orthorhombic Cu2GeTe3 (010) on a W (110) (Im-3m) substrate was studied in r2SCAN+rVV10, where its work of separation per unit area equals 2.34 J/m^2, its d_min (film–substrate) equals 2.58 Å and its work function of Cu2GeTe3 minus that of W equals -0.249 eV.

Cmcm KCuO2(110) on I-42d CuInS2(101) was studied in r2SCAN+rVV10, where its work of separation per unit area equals 0.618 J/m^2, its d_min (film–substrate) equals 2.17 Å and its interface dipole equals -2.39 eV.

cubic Li (110) on a cubic LuIr2 (110) substrate was studied in r2SCAN+rVV10, where its work of separation per unit area equals 2.77 J/m^2, its d_min (film–substrate) equals 2.42 Å and its work function of Li minus that of LuIr2 equals -1.50 eV.

Fd-3m Ti2C(100) on I4/mcm CuAl2(211) was studied in r2SCAN+rVV10, where its work of separation per unit area equals 2.76 J/m^2, its d_min (film–substrate) equals 1.98 Å and its work function of Ti2C minus that of CuAl2 equals -0.365 eV.

Within r2SCAN+rVV10, cubic TmIn3 (100) on an orthorhombic ZnAs (100) substrate (remark: this method failed a lab check: work of separation) is found to have a work of separation per unit area of 1.43 J/m^2.

monoclinic ScTaO4 (010) on a tetragonal AgTaF6 (001) substrate was studied in r2SCAN+rVV10, where its work of separation per unit area equals 0.908 J/m^2, its d_min (film–substrate) equals 2.30 Å and its interface dipole equals 0.654 eV.

orthorhombic SrZnO2 (100) on a hexagonal WSe2 (0001) substrate, lattice match 2 was studied in r2SCAN+rVV10, where its work of separation per unit area equals 0.345 J/m^2, its d_min (film–substrate) equals 2.64 Å and its interface dipole equals 0.170 eV.

Within r2SCAN+rVV10, Pbcm CaNb2O4(100) on F-43m AlAs(110) is found to have a work of separation per unit area of 0.975 J/m^2, a d_min (film–substrate) of 2.69 Å and an interface dipole of -0.340 eV.

F-43m BAs(110) on F-43m InP(110) was studied in r2SCAN+rVV10, where its work of separation per unit area equals 1.43 J/m^2, its d_min (film–substrate) equals 1.95 Å and its interface dipole equals 0.729 eV.

Within r2SCAN+rVV10, Fm-3m KH(100) on P4/nmm BiOI(001) is found to have a work of separation per unit area of 0.187 J/m^2, a d_min (film–substrate) of 3.86 Å and an interface dipole of -0.517 eV.

Within r2SCAN+rVV10, the SnO2 (110)–Ni (111) interface (remark: this method failed a lab check: a work of adhesion's change between two substrates) is found to have an interface separation energy of 1.86 J/m^2, an effective work of adhesion min(W_sep, 2γ_metal) of 1.86 J/m^2 and a contact angle of 104 deg.

Within r2SCAN+rVV10, the Ti2N (101)–W (110) interface is found to have an interface separation energy of 3.78 J/m^2, an effective work of adhesion min(W_sep, 2γ_metal) of 3.78 J/m^2, a contact angle of 91.9 deg and an interfacial separation of 2.08 Å.

cubic SrSe (100) on a cubic SrTiO3 (100) substrate was studied in r2SCAN+rVV10, where its work of separation per unit area equals 0.630 J/m^2, its d_min (film–substrate) equals 2.58 Å and its interface dipole equals -0.117 eV.

P63/mmc PtSb(10-11) on Ccce AuSn4(010) was studied in r2SCAN+rVV10, where its work of separation per unit area equals 1.59 J/m^2, its d_min (film–substrate) equals 2.66 Å and its work function of PtSb minus that of AuSn4 equals 0.636 eV.

cubic TbHg (100) on a hexagonal Ru (10-11) substrate, lattice match 2 was studied in r2SCAN+rVV10, where its work of separation per unit area equals 4.19 J/m^2, its d_min (film–substrate) equals 2.62 Å and its work function of TbHg minus that of Ru equals -1.71 eV.

orthorhombic Ir3Si4 (100) on a cubic RuAl (100) substrate was studied in r2SCAN+rVV10, where its work of separation per unit area equals 6.37 J/m^2, its d_min (film–substrate) equals 2.31 Å and its work function of Ir3Si4 minus that of RuAl equals 0.127 eV.

Within r2SCAN+rVV10, cubic Ba2MgWO6 (110) on a cubic Ge (110) substrate, lattice match 2 is found to have a work of separation per unit area of 1.15 J/m^2, a d_min (film–substrate) of 1.96 Å and an interface dipole of -1.81 eV.

Within r2SCAN+rVV10, hexagonal Ti (0001) on a cubic TiC (100) substrate, lattice match 2 is found to have a work of separation per unit area of 4.08 J/m^2, a d_min (film–substrate) of 2.12 Å and a work function of Ti minus that of TiC of -0.00370 eV.

Within r2SCAN+rVV10, cubic Pd (100) on an orthorhombic ZrSi (010) substrate, lattice match 2 is found to have a work of separation per unit area of 5.38 J/m^2, a d_min (film–substrate) of 2.46 Å and a work function of Pd minus that of ZrSi of 0.698 eV.

trigonal Mg3Sb2 (01-11) on a hexagonal Li3As (10-11) substrate, lattice match 4 was studied in r2SCAN+rVV10, where its work of separation per unit area equals 0.704 J/m^2, its d_min (film–substrate) equals 2.59 Å and its interface dipole equals 1.86 eV.

hexagonal Ru7B3 (0001) on a hexagonal V2AlC (0001) substrate was studied in r2SCAN+rVV10, where its work of separation per unit area equals 5.94 J/m^2, its d_min (film–substrate) equals 2.40 Å and its work function of Ru7B3 minus that of V2AlC equals -0.169 eV.

Within r2SCAN+rVV10, rhombohedral Cr2O3 (01-12) on a cubic Si (110) substrate, lattice match 2 is found to have a work of separation per unit area of 1.94 J/m^2, a d_min (film–substrate) of 1.74 Å and an interface dipole of -1.09 eV.

tetragonal Nb4O5 (100) on a tetragonal AlInP2 (100) [zincblende (110)] substrate was studied in r2SCAN+rVV10 (remark: this method failed a lab check: work of separation), where its work of separation per unit area equals 2.25 J/m^2.

Within r2SCAN+rVV10, orthorhombic LaOS (201) on a tetragonal Cu2CdGeTe4 (001) substrate is found to have a work of separation per unit area of 0.605 J/m^2, a d_min (film–substrate) of 1.90 Å and an interface dipole of -0.521 eV.